r2SCANh predicts that Mg2CdS2Te (Cmc2_1, No. 36) (+3% biaxial strain in the (001) plane) has a computed band gap of 3.00 eV.

HISS gives Ni4Au2CuAgPb8 (C2/m, No. 12) a computed band gap of 0.00 eV.